Computed values

| compound | symmetry | theory | remark | mean distance between the beryllium site and the 7 closest atoms [angstrom] |
|---|---|---|---|---|
| Mg2BeP2 | P3m1 | r2SCAN | doubtful: two programs disagree under PBEsol | 2.667 |